Computed values

compound; space group; case; method; result
Au1 Co1; P4/mmm; (110) surface plane, slab thickness = 9.8 Å; PBEsol; magnetic moment 0.91 μB per atom
Ga1 N2 Sc1; P-4m2; -; PBEsol; "lattice constant a 3.310 Å; lattice constant c 4.676 Å"